Simulation summary

formula  symmetry  case  theory  remark  result
MgCu3Zn3  I-43m  -  r²SCAN  -  net spin moment 0.00 μ_B/atom
HgZn2Be2S5  P2/c  P on S's site  the study of a defect (r2SCAN+rVV10, along one configuration coordinate)  -  Huang–Rhys parameter S of the defect center 13.7; room-temperature linewidth of the acceptor emission band 0.40 eV
(1 0 0) AgCo$_2$O$_4$ surface  Fd$\bar{3}$m  -  RPBE  -  RPBE ΔE$_{ads}$(*O) 2.34 eV; RPBE ΔE$_{ads}$(*Cl) -0.27 eV; RPBE adsorption energy difference E$_{ads}$(O) − E$_{ads}$(Cl) 2.61 eV
LiBaZnInF$_6$  F$\bar{4}$3m  -  r²SCAN  -  calculated VBM–CBM gap 4.02 eV
AlSiCN  P3m1  -  r²SCAN  -  r2SCAN-calculated ε$_{inf}$ 5.35
ZrTaRu$_2$  Fm$\bar{3}$m  -  r²SCAN  the magnetic order is undecided  maximum magnetic moment on an individual atom 0.22 μB; saturation magnetisation μ_0M_s 0.06 T; magnitude of the spin polarisation P at the Fermi energy 46 %; magnetic energy difference ΔE = E$_{other}$ − E$_{FM}$ (lowest-energy other order) 1 meV per magnetic atom
Hf$_3$AsN$_3$  R3m  -  r²SCAN  -  formation enthalpy -1.61 eV atom⁻¹
GdBiV$_6$O$_{18}$  P1  -  HSE06  -  calculated VBM–CBM gap 3.95 eV
AlF$_4$  I4$_1$/amd  -  r²SCAN  -  volume per atom 11.3 A^3/atom
(0 1 1) Hf$_2$Nb$_3$AlSi$_2$As surface  Pnma  -  r²SCAN  on (011), C next to Hf, H to Hf and Nb  r2SCAN dissociative adsorption energy of CH$_4$ (adjacent fragments) -0.47 eV
Ni$_5$Pd$_2$  Ibam  -  r²SCAN  -  volume per atom 12.2 A^3/atom
CaGaAl$_3$O$_7$  C2  -  a search for surface states (r2SCAN)  -  calculated portion of the bandgap spanned by surface states 0.00 eV; calculated band gap narrowing due to occupied surface states 0.00 eV; calculated in-gap extent of unoccupied surface states below the bulk CBM 0.00 eV
half-Heusler TiPtGe  F$\bar{4}$3m  H$_{\mathrm{i}}$  r²SCAN  in a cell of 12 atoms  relaxation volume of one H interstitial 2.2 Å3
GaAlTe2  P63mc  -  HSE06  -  calculated minimum direct energy gap 1.68 eV; calculated fundamental gap including spin–orbit effects 1.13 eV
(0001) MgPa$_2$O$_6$ surface  P$\bar{3}$1m  -  r²SCAN  may be polar  surface energy γ 0.83 J/m^2
Sc2Hf8Sn2N9  R-3m  -  r²SCAN  -  formation enthalpy -1.71 eV atom⁻¹
NiSc$_2$TiO$_6$  R3  -  r2SCAN+U  -  formation enthalpy -3.17 eV atom⁻¹
(1 0 0) Nb$_4$Rh$_{17}$Te$_4$ surface  C222  -  r²SCAN  on the Rh side of (100), next to Rh  r2SCAN activation energy for dissociation of adsorbed H$_2$O 1.03 eV; dissociative adsorption barrier of gas-phase H$_2$O (r2SCAN) 0.73 eV; r2SCAN dissociative adsorption energy of H$_2$O (adjacent fragments) 0.41 eV; r2SCAN saddle-point energy for H$_2$O dissociation 0.73 eV
Ta$_6$MoN$_7$  P$\bar{6}$  H$_{\mathrm{i}}$  r²SCAN  -  binding energy of a single interstitial H atom -1.36 eV; relaxation volume of one H interstitial 2.8 Å3; net spin moment change of the simulation cell after inserting one hydrogen atom 0.00 μB
K$_2$Pd$_5$AlAs$_2$  I4/mmm  -  r²SCAN  -  net spin moment 0.00 μ_B/atom
ordered Ba$_{0.5}$Sr$_{1.5}$TiGeO$_6$  P4/mmm  -  r²SCAN  -  net spin moment 0.00 μ_B/atom
(1 1 1) Bi$_3$SbTe$_2$ surface  C2/c  -  r2SCAN+rVV10  perhaps lowered by a distortion  surface energy γ 0.37 J/m^2
Sc$_2$HfN$_3$  P4/nmm  -  LAK  -  mass per unit volume 7.37 g/cc; DOS at the Fermi level 0.16 per eV per atom
AgInTeS  I212121  -  HSEsol  -  calculated minimum direct energy gap 1.08 eV; mass per unit volume 5.67 g/cc; E$_{compound}$ − E$_{competing}$ phases 32 meV/atom
ordered Mg$_{0.25}$Zn$_{0.75}$Se  I$\bar{4}$2m  -  HSE06  -  calculated minimum direct energy gap 2.74 eV
GdAg$_{12}$Cd$_{12}$Ga$_{11}$Te$_{36}$  Cm  -  r2SCAN+rVV10  -  volume per atom 31.8 A^3/atom
NaTi$_2$Nb$_2$N$_5$  C2/m  -  r²SCAN  -  mass per unit volume 6.12 g/cc; E$_{compound}$ − E$_{competing}$ phases 70 meV/atom; energy of cohesion 6.09 eV atom⁻¹; DOS at the Fermi level 0.27 per eV per atom
NaLaRuH$_6$  F$\bar{4}$3m  -  HSE06  -  calculated VBM–CBM gap 3.66 eV
GdMg$_{11}$TiSi$_{11}$O$_{36}$  Pm  -  r²SCAN  -  B$_0$ 213 GPa
GdTi$_4$C$_2$O$_4$  P2/c  -  r²SCAN  -  shear modulus 97 GPa; tensile modulus 248 GPa
PtRuP8F24  Cmm2  (100) surface  r2SCAN+rVV10  -  ionization potential 5.87 eV
K$_3$RhHfSb$_3$F$_{24}$  Pmm2  -  r²SCAN  -  volume per atom 15.8 A^3/atom